Calculated properties

Pt3Cu (I4/mmm)
functional: SOGGA
ρ_0λ along c: 9.499 10⁻¹⁶ Ω m²
energy relative to the Cmmm phase: 41.81 meV/atom

LaSnC (P4/nmm)
functional: GGA-PBEsol
ρ_0λ along c: 26.70 10⁻¹⁶ Ω m²

BaAl₅ (#191)
functional: GGA-PBEsol
ρ_0λ along c: 28.12 10⁻¹⁶ Ω m²

GaBNSb (#156), +3.6% (0001) biaxial strain, out-of-plane dimension fixed
functional: GGA-PBEsol
remark: doubtful
ρ_0λ along c: 75.65 10⁻¹⁶ Ω m²

CuPdAs (P4/nmm)
functional: r²SCAN
ρ_0λ along c: 11.18 10⁻¹⁶ Ω m²

BaPtZn₂Ga (#107)
functional: GGA-PBEsol
ρ_0λ along c: 22.75 10⁻¹⁶ Ω m²

Sr₃ZnIn₂ (#123), keeping the Sr₃MgIn₂ lattice
functional: GGA-PBEsol
ρ_0λ along c: 16.38 10⁻¹⁶ Ω m²

Sc₃Pd₂Pt (#123)
functional: r²SCAN
ρ_0λ along c: 8.504 10⁻¹⁶ Ω m²

Sc2O (P63mc)
functional: r²SCAN
ρ_0λ along c: 15.31 10⁻¹⁶ Ω m²

ZrZnSn (#194)
functional: GGA-PBEsol
ρ_0λ along c: 7.679 10⁻¹⁶ Ω m²

TiCu2 (P4/nmm)
functional: r²SCAN
ρ_0λ along c: 14.99 10⁻¹⁶ Ω m²

Y₂Sc₂O (#123)
functional: r²SCAN
ρ_0λ along c: 11.41 10⁻¹⁶ Ω m²